Simulation summary

According to r²SCAN+rVV10, CsInP₂S₇ (C2) has a mean Bader atomic volume of cesium of 37.3 Å^3, a mean Bader atomic volume of indium of 15.3 Å^3, a mean Bader atomic volume of phosphorus of 10.2 Å^3 and a mean Bader atomic volume of sulfur of 30.3 Å^3. According to r²SCAN+U, MgFeGa₄O₈ (Cm) has a hole effective mass along [100] of 9.4 m_e and a hole effective mass along the b axis of 31 m_e. According to DFT (r2SCAN), VMoP₂ (P3̄m1) has a ρλ along the worst axis of 18.3 ×10⁻¹⁶ Ω m². According to r²SCAN+rVV10, CBrF₃ (P2₁/c) has a shear modulus of elasticity of 4.6 GPa, a Young's modulus of 11.8 GPa, a Poisson's ratio (μ) of 0.28, a crystallographic density D_x of 2.95 g cm⁻³, a bulk modulus under hydrostatic loading of 8.8 GPa and a universal elastic anisotropy index of 0.86. According to DFT (r2SCAN), Rb3VO(CO3)(O2)2 (Cm) has an elastic constant C11 of 39.4 GPa, an elastic constant C12 of 17.5 GPa, an elastic constant C13 of 19.4 GPa, an elastic constant C22 of 47.9 GPa, an elastic constant C23 of 25.7 GPa and an elastic constant C33 of 50.8 GPa. At the DFT (r2SCAN) level, RbCa2NpO6 (R3) shows an E_above_hull of 92 meV/atom, a cohesive energy per atom of 5.49 eV/atom, a crystallographic density D_x of 5.06 g cm⁻³ and a formation energy with SOC of -2.895 eV/atom. At the DFT (r2SCAN) level, SbO(AsO₄) (P2₁2₁2₁) shows an average Sb Bader charge of 3.19 e, an average As Bader charge of 2.90 e and an average O Bader charge of -1.22 e. According to DFT (r2SCAN), Sc₃Ir (Immm) has a Re ε_r at 633 nm wavelength of 0.84 and an imaginary relative permittivity (2nk) at 633 nm of 17. According to r²SCAN+rVV10, C₆H₄Br₂ (P2₁/c) has an elastic constant C11 of 15.5 GPa, an elastic constant C12 of 6.7 GPa, an elastic constant C13 of 6.2 GPa, an elastic constant C22 of 17.3 GPa, an elastic constant C23 of 9.7 GPa and an elastic constant C33 of 24.9 GPa. According to DFT (r2SCAN), Sr2PdAmO6 (P21/c) has a number of 4d electrons per palladium atom in filled states of 7.9, a barycentre of the filled part of the Pd 4d band referenced to the Fermi energy of -4.52 eV, a number of 6d electrons per americium atom in filled states of 1.5, a barycentre of the filled part of the Am 6d band referenced to the Fermi energy of -4.13 eV, a number of 5f electrons per americium atom in filled states of 5.9 and a barycentre of the filled part of the Am 5f band referenced to the Fermi energy of -1.80 eV. At the r²SCAN+rVV10 level, C₂₈H₃₂NiP₂S₂ (P1̄) shows a principal component of the electric field gradient at the sulfur site of 18.2 ×10²¹ V/m², an electric field gradient asymmetry η at the sulfur nucleus of 0.75, an unsigned quadrupole coupling constant (QCC) of S of 30.5 MHz and a position of the highest-frequency peak in the sulfur NQR spectrum of 16.6 MHz. At the DFT (r2SCAN) level, K₂Li₂PuS₄ (C2/m) shows a maximum integrated spin magnetization within an atomic sphere of 4.02 μB. At the DFT (r2SCAN) level, Sc₆Pd₅In (Immm) shows an average Sc Bader charge of 1.57 e, an average Pd Bader charge of -1.68 e and an average In Bader charge of -1.03 e. At the DFT (r2SCAN) level, TiCrGe (Pnma) shows a nearest-neighbour Cr–Ge distance of 2.49 Å and a nearest-neighbour Ti–Ge distance of 2.62 Å. At the DFT (r2SCAN) level, YMgIn (P6̄2m) shows a hyperbolic bandwidth of 0.00 eV and an interband ε_2 averaged over 800–2500 nm of 35. According to hybrid DFT (HSE06), Cu₃NiBr₈ (C2/m) has a calculated energy band gap of 1.8 eV.